Calculated properties

r2SCAN+D3(BJ)-ATM gives W2NbIr (Ama2) an E_f of -0.16 eV/atom.
HSE06 hybrid DFT predicts that Si13C (I-4m2) has an E_f of 0.14 eV/atom.
PET-OMat-S (machine-learned potential) predicts that LiTaPtHg (F-43m) has an E_f of -0.20 eV/atom.
optB88-vdW gives SnPbW2S8 (P1) (remark: doubtful: it includes the strain energy of another functional's geometry) an E_f of -0.44 eV/atom.